First-principles data

compound & symmetry & functional & result \\
\hline
hexagonal NaZnCO$_{3}$F & P-6m2, #187 & r2SCAN meta-GGA & D$_{calc}$ 3.550 g/cm^3; average nearest-neighbor distance 1.626 angstrom; lattice parameter a 4.875 angstrom; lattice constant c 3.804 angstrom; mean distance between the sodium site and the 9 closest atoms 2.565 angstrom \\
CrVO4-type TiSiO$_{4}$ & - & DFT (PBEsol) & D$_{calc}$ 3.545 g/cm^3; average nearest-neighbor distance 1.672 angstrom; lattice parameter a 5.318 angstrom; b lattice parameter 7.968 angstrom; lattice constant c 6.188 angstrom; shortest interatomic distance involving Ti 1.853 angstrom \\
monoclinic Co$_{3}$PtNi$_{8}$ & C2/m, #12 & DFT (PBEsol) & D$_{calc}$ 10.71 g/cm^3; average nearest-neighbor distance 2.451 angstrom; lattice parameter a 8.628 angstrom; b lattice parameter 4.974 angstrom; lattice constant c 6.078 angstrom; conventional-cell β 90.11 degrees \\
rhombohedral Sn$_{6}$GeC$_{9}$ & R3m, #160 & DFT (PBE) & D$_{calc}$ 6.071 g/cm^3; average nearest-neighbor distance 1.882 angstrom; lattice parameter a 3.306 angstrom; lattice constant c 77.40 angstrom; mean distance between the carbon site and the 4 closest atoms 1.937 angstrom \\